Computed values

CoBa2B6O12 (R-3) by r2SCAN+U → percentage change in lattice constant a for a volume change of 1% 0.17, percent change in lattice parameter c per 1% change in volume 0.65
BeHfSi (P63/mmc) by DFT (r2SCAN) → percentage change in lattice constant a for a volume change of 1% 0.29, percent change in lattice parameter c per 1% change in volume 0.41
BiLuO3 (Pnma) by DFT (r2SCAN) → percentage change in lattice constant a for a volume change of 1% 0.32, relative change in lattice constant b (%) for a volume expansion of 1% 0.38, percent change in lattice parameter c per 1% change in volume 0.29
3R-tantalum diselenide by r2SCAN+rVV10 → percentage change in lattice constant a for a volume change of 1% 0.13, percent change in lattice parameter c per 1% change in volume 0.74
ZnPdPt2O6 (Cmmm) by DFT (r2SCAN) → percentage change in lattice constant a for a volume change of 1% 0.36, relative change in lattice constant b (%) for a volume expansion of 1% 0.30, percent change in lattice parameter c per 1% change in volume 0.34
WIn2O4 (P-3m1) by r2SCAN+U → percentage change in lattice constant a for a volume change of 1% 0.36, percent change in lattice parameter c per 1% change in volume 0.29
wurtzite InP (P63mc) by r2SCAN+rVV10 → percentage change in lattice constant a for a volume change of 1% 0.34, percent change in lattice parameter c per 1% change in volume 0.32
barium metavanadate (BaV2O6) (C222) by DFT (r2SCAN) → percentage change in lattice constant a for a volume change of 1% 0.17, relative change in lattice constant b (%) for a volume expansion of 1% 0.44, percent change in lattice parameter c per 1% change in volume 0.39
orthorhombic dicalcium silicide (Pnma) by DFT (r2SCAN) → percentage change in lattice constant a for a volume change of 1% 0.49, relative change in lattice constant b (%) for a volume expansion of 1% 0.23, percent change in lattice parameter c per 1% change in volume 0.27
Zr2Ti2C3 (C2/m) by DFT (r2SCAN) → percentage change in lattice constant a for a volume change of 1% 0.36, relative change in lattice constant b (%) for a volume expansion of 1% 0.29, percent change in lattice parameter c per 1% change in volume 0.36
Fe2Dy2Si2C (C2/m) by DFT (r2SCAN) → percentage change in lattice constant a for a volume change of 1% 0.38, relative change in lattice constant b (%) for a volume expansion of 1% 0.24, percent change in lattice parameter c per 1% change in volume 0.37
α-Si3N4 (P31c) by DFT (r2SCAN) → percentage change in lattice constant a for a volume change of 1% 0.34, percent change in lattice parameter c per 1% change in volume 0.32
strontium metavanadate (SrV2O6) (Pnma) by DFT (r2SCAN) → percentage change in lattice constant a for a volume change of 1% 0.22, relative change in lattice constant b (%) for a volume expansion of 1% 0.14, percent change in lattice parameter c per 1% change in volume 0.65
FeTiO3 (P1) by r2SCAN+U → percentage change in lattice constant a for a volume change of 1% 0.25, relative change in lattice constant b (%) for a volume expansion of 1% 0.25, percent change in lattice parameter c per 1% change in volume 0.37
Mo2C (Pbcn) by DFT (r2SCAN) → percentage change in lattice constant a for a volume change of 1% 0.32, relative change in lattice constant b (%) for a volume expansion of 1% 0.35, percent change in lattice parameter c per 1% change in volume 0.33
MgIn2N2 (R-3m) by DFT (r2SCAN) → percentage change in lattice constant a for a volume change of 1% 0.34, percent change in lattice parameter c per 1% change in volume 0.33